Computed values

HfZrS4, sheet / HSE06@PBE / ionization potential: 6.9 eV
GeSb2STe3, sheet, +1.6% uniaxial strain along a shortest lattice vector / DFT-HSE06 (remark: doubtful) / electron affinity (EA): 4.3 eV
sodium gallium zirconium oxide NaGaZr₂O₆ (P4/mmm), in the unit cell of NaInZr₂O₆ / DFT-PBEsol / mean density of states in a window of roughly ±0.2 eV centred on E_F: 0.490 states/eV per atom
δ3-MoN / MACE-MPA-0 (machine-learned potential) / formation energy from the elements: -0.4 eV atom⁻¹ [measured: MoN (phase not stated): formation enthalpy -17 kcal/mol]
ordered Mg₀.₅Zn₀.₅O (P3m1), P3m1 ordered phase, 17% dissimilar pairs / SevenNet-l3i5+D3(BJ) (machine-learned potential) / formation energy from the elements: -2.1 eV atom⁻¹
NbSn3S4Se4 (Pm) / PBE+D3(BJ) / V/N: 24 Å3/atom
gold aluminum hydride AuAlH₄ (Cmmm) / PBE+D3(BJ) / density ρ: 6.201 g/cm3 / mean NN distance: 1.639 Å / a-axis length: 5.321 Å / unit cell dimension b: 6.901 Å / cell length c: 3.325 Å / ⟨d⟩ from the Al site to its 2 NNs: 1.614 Å
cesium cadmium zinc oxide Cs₂CdZnO₃ (Pc) / SevenNet-l3i5+D3(BJ) (machine-learned potential) / V/N: 19 Å3/atom